DFT results

| compound | space group | case | functional | result |
|---|---|---|---|---|
| Mn2CoB2 | Cmmm | Pd substituting for Co, 1 in 6 | r2SCAN meta-GGA | near-Fermi-level density of states (DOS, window half-width ≈ 0.4 eV) 0.391 states/eV per atom; spin polarization near the Fermi level 20.37 %; net μ<sub>spin</sub> per cell 41.46 μ_B; largest local spin magnetic moment μ<sub>spin</sub> 2.909 μ_B |
| V4GeSiN2 | P-6m2 | - | r2SCAN meta-GGA | near-Fermi-level density of states (DOS, window half-width ≈ 0.4 eV) 0.741 states/eV per atom |
| PdSnTe<sub>4</sub> | P2/m, no. 10 | - | MS0 | near-Fermi-level density of states (DOS, window half-width ≈ 0.4 eV) 0.441 states/eV per atom |
| Nb<sub>11</sub>W<sub>5</sub> | Pm-3m, no. 221 | neutral Nb vacancy (next to 3 Nb and 5 W), periodic cell with 32 atoms | DFT (PBEsol) | near-Fermi-level density of states (DOS, window half-width ≈ 0.4 eV) 0.947 states/eV per atom |
| AlB2-type yttrium diboride | - | substitutional Ta on the Y site, 1/8 substitution | r2SCAN+D3(BJ)-ATM+SOC | near-Fermi-level density of states (DOS, window half-width ≈ 0.4 eV) 0.238 states/eV per atom |
| C<sub>2</sub>N<sub>5</sub>Zr<sub>7</sub> | P-1, no. 2 | - | HSE06 hybrid DFT | near-Fermi-level density of states (DOS, window half-width ≈ 0.4 eV) 0.253 states/eV per atom |
| Sc4Ru3Pd | P4/mmm | Ag substituting for Pd, 1 in 4 | r2SCAN+SOC | near-Fermi-level density of states (DOS, window half-width ≈ 0.4 eV) 0.503 states/eV per atom |
| Ni<sub>6</sub>TaZn | P-6m2, no. 187 | substitutional Al on the Zn site, 1/6 substitution | DFT (PBEsol) | near-Fermi-level density of states (DOS, window half-width ≈ 0.4 eV) 0.803 states/eV per atom |